formula; symmetry; method; energy of formation [eV/atom]; observed
CsNbF6; R-3; r²SCAN0; -3.50; -
CsLaCdTe3; Cmcm; r²SCAN; -1.39; -
CsBaSb; P4/nmm; r²SCAN+rVV10; -0.97; -
Fe2ClF5; I4_1md; r²SCAN+U; -2.33; -
Cs2PbCl2F4; I4/mmm; r²SCAN+rVV10; -2.34; -
NpTi2O6; C2/m; r²SCAN; -3.44; -
TiTaCo6; Amm2; r²SCAN; -0.09; -
LaRhGa; Pnma; GGA-PBE; -0.82; -
RuRh2PtAl4; I4/mmm; r²SCAN; -1.07; -
BaZnGe2Se6; P1; GGA-PBEsol; -0.72; -
Sn2SeCl2; P-3m1; r²SCAN+rVV10; -0.83; -
BaCa2F6; P6_3/mcm; r²SCAN; -4.11; -
SrMo2Ge2; I4/mmm; r²SCAN; -0.24; -
Li2CdSn; P63/mmc; r²SCAN; -0.34; -
TaGa4; F-43m; r²SCAN; -0.04; -
LiPbF3; P63mc; r²SCAN+rVV10; -2.82; -
Li3TlO3; P-31m; HSE; -1.38; -
Hf5NiOs4; Cmcm; r²SCAN; -0.69; -
BaCrTiF7; Cc; r²SCAN; -3.54; -
CaY2Al3Si3; P-62m; r²SCAN; -0.57; -
TlCuHfTe3; Cmcm; r²SCAN+rVV10; -0.62; -
NaRuWO6; R3; r²SCAN+rVV10; -1.80; -
Fe3Be8Al; I-42d; r²SCAN; -0.20; -
LiFe2SbO6; Pnn2; r²SCAN+U; -1.79; -
Fe6C; C2/m; r²SCAN; 0.10; -
Sr2NiRhO6; Fm-3m; r²SCAN+U; -1.90; -
Se; R-3; r²SCAN+rVV10; 0.03; Se (amorphous, vitreous): formation enthalpy = 5 kJ/mol (298 K)
Eu3(PO4)2; P-3; r²SCAN+rVV10; -3.00; -
Mn2MoGe; I4/mmm; r²SCAN; -0.04; -
Cr2VO6; Pna2_1; r²SCANh; -2.36; -
KIrCd3; Pm-3m; GGA-PBE; -0.03; -
LaHgF5; P-6m2; r²SCAN; -3.13; -